Calculated properties

| Compound | Case | Theory | Remark | Segregation energy from the film's middle (negative if favorable) [eV per Nb] |
|---|---|---|---|---|
| isolated slab with 6 metal-atom layers built from bulk P21/c ZrO2 in the (-111) orientation | bare, 1 Nb_Zr + 1 N_O per 44 Å² cell, dopants in the second cation layer | r²SCAN+rVV10 | this method missed its lab check | -0.145 |